Computed values

Formula & Space group & Case & Functional & Largest atomic spin magnetic moment [μ_B] \\
\hline
Cs₂TlRuF₆ & Fm3̄m & (1 1 0) surface plane, film 13.0 angstroms in thickness & r2SCAN+D3(BJ)-ATM & 0.725 \\